DFT results

Calculations on the In-C pair (In$_{\mathrm{Si}}$–C$_{\mathrm{i}}$) in diamond cubic Si (#227) (charge 0, spin 1/2, about Cs symmetry, nucleus: Si with 1 C at 1.81 Å and 3 Si at 2.33 to 2.39 Å, 1.81 Å from the atom with the most spin) with HSE06 (remark: sensitive to the k-mesh) yield a N↑ − N↓ in the atom's Voronoi cell of 0.015 electrons, an integrated s spin density inside the atomic PAW sphere of -0.003 electrons, a p-orbital spin population in the atom's PAW sphere of -0.009 electrons and a d-orbital spin population in the atom's PAW sphere of 0.011 electrons.